{"compound": "MgGa2Se2Te2", "space_group": "C2", "method": "r2SCANh", "calculated minimum vertical band gap [eV]": 2.531}
{"compound": "AlGa3Zn2O8", "space_group": "R-3m, rhombohedral", "method": "B1WC", "calculated minimum vertical band gap [eV]": 4.575}
{"compound": "Ba2MgS2Br2", "space_group": "I4/mmm", "system": "-1% biaxial strain in the (100) plane", "method": "r2SCANh", "calculated minimum vertical band gap [eV]": 3.898}
{"compound": "RbKCs2Se2", "space_group": "P-4m2, tetragonal", "method": "PBEsol+D3(BJ)", "calculated minimum vertical band gap [eV]": 1.910}
{"compound": "rutile SnO2", "space_group": "P4_2/mnm, tetragonal", "method": "LDA (VWN)", "calculated minimum vertical band gap [eV]": 1.032, "measured": "band gap = 3.5 eV (approximate)"}
{"compound": "GaIn3As3P", "space_group": "R3m, rhombohedral", "method": "r2SCAN", "remark": "doubtful: the gap is so narrow that the bands may be crossed or inverted", "calculated minimum vertical band gap [eV]": 0.070}
{"compound": "TiZnN2", "space_group": "I-42d, tetragonal", "system": "+4.5% biaxial strain in the (001) plane", "method": "HSE06", "calculated minimum vertical band gap [eV]": 3.535}
{"compound": "MgCaRb2F6", "space_group": "Fm-3m, cubic", "method": "PBE0-1/3", "calculated minimum vertical band gap [eV]": 10.95}